Computed values

| Formula | Symmetry | Functional | Result |
|---|---|---|---|
| cubic RhGaSb (rhodium gallium antimonide) | F-43m, no. 216 | r2SCAN | Fermi-level DOS projected onto Rh 4d orbitals (per eV per Rh atom) 0.33; Fermi-level DOS projected onto Ga 4s orbitals (per eV per Ga atom) 0.042; Fermi-level DOS projected onto Ga 4p orbitals (per eV per Ga atom) 0.27; Fermi-level DOS projected onto Sb 5s orbitals (per eV per Sb atom) 0.038; Fermi-level DOS projected onto Sb 5p orbitals (per eV per Sb atom) 0.38 |
| triclinic NbCl4F | P-1, no. 2 | r2SCAN+rVV10 shifted to the HSE06 gap | absorption threshold for vertical transitions at α = 1 μm⁻¹ 3.78 eV; theoretical absorption onset relative to the band gap 0.08 eV; absorption threshold for vertical transitions at α = 10 μm⁻¹ 3.93 eV; direct optical absorption coefficient α at λ = 589 nm 0.00 per μm; ideal PCE at 0.5 μm absorber thickness (direct transitions only) 0.4 % |
| monoclinic FrVOCl4 | C2, no. 5 | r2SCAN+U+rVV10 | DOS effective mass m_d* of the conduction band 6.7 m₀; effective DOS N_c (T = 300 K) 4.3e+20 cm^-3; energy separation between the two lowest conduction bands 1.27 eV; hole mass 3.5 m₀; density of states effective mass of holes 7.5 m₀; N_V (300 K) 5.1e+20 cm^-3 |
| Ba3CrN4 | Pbca | r2SCAN | formation energy relative to the convex hull 0.0 meV/atom; atomization energy per atom 4.63 eV/atom; ρ 5.43 g/cm³ |
| SrLaAgTe2Se | Cmcm | r2SCAN+rVV10 shifted to the HSE06 gap | n_a(589 nm) 3.24; n_b(589 nm) 3.35; refractive index for 589 nm light polarised parallel to the c-axis 3.07 |
| tetragonal Ba9In4H (barium indium hydride) | I4/m, no. 87 | r2SCAN | elastic stiffness C16 -0.3 GPa |
| orthorhombic KPu2S6 (potassium plutonium sulfide) | Immm, no. 71 | r2SCAN | site-projected magnetic moment of Pu 4.42 μB |
| monoclinic intermetallic In5Ga4Bi2 | C2/m, no. 12 | r2SCAN | average Bader volume of In 26.6 Å³; average Bader volume of Ga 21.4 Å³; average Bader volume of Bi 34.9 Å³ |
| rhombohedral intermetallic La3Au2Al7 | R-3m, no. 166 | r2SCAN | plasma energy 3.64 eV; v_F,rms 4.89 ×10⁵ m/s; resistivity–mean free path product (ρλ) 20.5 ×10⁻¹⁶ Ω m²; plasma frequency along the direction where it is lowest 3.07 eV; maximum Drude plasma frequency 3.90 eV; resistivity–mean free path product along the best axis 17.8 ×10⁻¹⁶ Ω m² |
| tetragonal NiCrN2 (nickel chromium nitride) | I-42d, no. 122 | r2SCAN | ρλ along the worst axis 23.1 ×10⁻¹⁶ Ω m²; spin polarisation of the current 100 % |
| tetragonal intermetallic Zr2RuAu | P4/mmm, no. 123 | r2SCAN | Fermi-level density of states g(E_F) in the presence of SOC 0.73 per eV per atom |
| tetragonal intermetallic La2Rh2Cd | P4/mbm, no. 127 | r2SCAN | elastic stiffness C11 96.5 GPa; elastic stiffness C12 68.3 GPa; elastic stiffness C13 71.1 GPa; elastic stiffness C33 118 GPa; elastic stiffness C44 23.5 GPa; elastic stiffness C66 26.0 GPa |